First-principles data

Within r2SCAN, F on O's site next to interstitial H in monoclinic HfO2 (P21/c) (on the O site with 4 Hf neighbours at a mean 2.20 Å, net spin 1 μB at charge -1 and 0 μB at charge -2, in a metastable form at charge -1) (remark: it has rearranged away from the named sites; one charge is never the lowest (negative U)) is found to have a mass-weighted displacement ΔQ between charge states -1 and -2 of 2.68 amu^½ Å and a maximum atomic displacement between charge states -1 and -2 of 0.20 Å.